Calculated properties

CaAlAsS [P3m1, No. 156] by DFT-r2SCAN -> magnetization M 0.00 μ_B/atom
ZnIn<sub>3</sub>SnN<sub>5</sub> [Cm, No. 8] by DFT-r2SCAN -> magnetization M 0.00 μ_B/atom
Pt<sub>5</sub>SnSi [P4/mmm, No. 123] by DFT-r2SCAN -> magnetization M 0.00 μ_B/atom
Na<sub>2</sub>VBr<sub>2</sub>Cl<sub>2</sub> [Cmmm, No. 65] by r²SCAN+U -> magnetization M 0.00 μ_B/atom
MoO(OH)<sub>2</sub>·H<sub>2</sub>O [Pc, No. 7] by r²SCAN+U+rVV10 -> magnetization M 0.00 μ_B/atom
ScVCrH<sub>7</sub> [Cmcm, No. 63] by DFT-r2SCAN -> magnetization M 0.00 μ_B/atom
Rb3VO4 [P-421c] by DFT-r2SCAN -> magnetization M 0.00 μ_B/atom
AgBiS<sub>2</sub> [P3<sub>1</sub>21, No. 152] by DFT-r2SCAN -> magnetization M 0.00 μ_B/atom
Hf5Zr4B2C8 [R-3m] by DFT-r2SCAN -> magnetization M 0.00 μ_B/atom
K<sub>2</sub>MoO<sub>2</sub>S<sub>2</sub> [C2/m, No. 12] by DFT-PBE -> magnetization M 0.00 μ_B/atom
KNa2NbO4 [I-42m] by DFT-r2SCAN -> magnetization M 0.00 μ_B/atom
Co(VO)<sub>2</sub>(PO<sub>4</sub>)<sub>2</sub>·4H<sub>2</sub>O [I4/m, No. 87] by r²SCAN+U (remark: the magnetic order is undecided) -> magnetization M 0.00 μ_B/atom
KSrSb [P4/nmm] by DFT-PBE -> magnetization M 0.00 μ_B/atom
Ag<sub>2</sub>YBiS<sub>4</sub> [Imma, No. 74] by DFT-r2SCAN -> magnetization M 0.00 μ_B/atom
MgCrN2 [Pna21] by DFT-r2SCAN -> magnetization M 0.50 μ_B/atom
K<sub>2</sub>(BH<sub>4</sub>)H [R3m, No. 160] by DFT-PBE -> magnetization M 0.00 μ_B/atom
Cs<sub>2</sub>Au<sub>2</sub>BrCl<sub>5</sub> [Cmmm, No. 65] by r²SCAN+rVV10 -> magnetization M 0.00 μ_B/atom
SnSe [Cmcm, No. 63] by HSEsol -> magnetization M 0.00 μ_B/atom
Ti<sub>2</sub>W<sub>2</sub>N<sub>3</sub> [R-3m, No. 166] by DFT-r2SCAN -> magnetization M 0.00 μ_B/atom
BaFeGaO<sub>4</sub> [C2, No. 5] by r²SCAN+rVV10 -> magnetization M 0.00 μ_B/atom
Cd<sub>4</sub>OF<sub>6</sub> [P-43m, No. 215] by DFT-r2SCAN -> magnetization M 0.00 μ_B/atom
Li2AuCl3 [P2/c] by r²SCANh -> magnetization M 0.00 μ_B/atom
KNiP<sub>3</sub>O<sub>9</sub> [R3, No. 146] by DFT-r2SCAN (remark: the magnetic order is undecided) -> magnetization M 0.14 μ_B/atom
Hg<sub>2</sub>Ru<sub>2</sub>O<sub>7</sub> pyrochlore by DFT-r2SCAN -> magnetization M 0.00 μ_B/atom
LaPd<sub>3</sub>Be [Pm-3m, No. 221] by DFT-PBE -> magnetization M 0.00 μ_B/atom
NbIBr<sub>3</sub> [Immm, No. 71] by r²SCAN+rVV10 -> magnetization M 0.00 μ_B/atom
MnGeTe<sub>2</sub> [P4/nmm, No. 129] by r²SCAN+rVV10 -> magnetization M 0.00 μ_B/atom
Cs2BeCrBr6 [P21/m] by r²SCAN+rVV10 -> magnetization M 0.00 μ_B/atom
LaMn2SiN [Cmcm] by DFT-r2SCAN -> magnetization M 0.00 μ_B/atom
Y<sub>2</sub>HfO<sub>5</sub> [Cmcm, No. 63] by DFT-HSE06 -> magnetization M 0.00 μ_B/atom
La<sub>2</sub>CeO<sub>5</sub> [R-3m, No. 166] by DFT-r2SCAN -> magnetization M 0.00 μ_B/atom
LiGaS<sub>2</sub> [I-42d, No. 122] by r²SCANh -> magnetization M 0.00 μ_B/atom